Calculated properties

r²SCAN predicts that copper(II) carbodiimide (CuCN₂) [R3̄m, no. 166] (-4.5% uniaxial strain along [0001]) has a DOS within ~0.2 eV of E_F of 0.454 states/eV per atom, a ⟨v_F⟩ of 4.148 10⁵ m/s, a strain energy per atom of 19.50 meV atom⁻¹ and a uniaxial stress (tension positive) of -13.22 GPa. PET-OMat-S (machine-learned potential) predicts that a 2D slab of NbSeTe has an average in-plane Young's modulus of the sheet of 39.65 N/m. GGA-PBEsol predicts that a 2D slab of cobalt dichloride (CoCl₂) has an avg. NN distance r_NN of 2.387 Å, a z_max − z_min of the atomic positions of 2.680 Å, a unit-cell edge length a of 3.421 Å and an average distance from the Co site to its 4 nearest neighbors of 2.387 Å. GGA-PBEsol gives NpAl₃ [Pm3̄m, no. 221] a maximum phonon frequency at Γ (simulation cell) of 305.9 1/cm and a largest atomic spin magnetic moment of 3.498 μ_B. Experiment gives it an ordered moment of 1.2 μB (AuCu3 type, for Np, neutron diffraction or Mössbauer).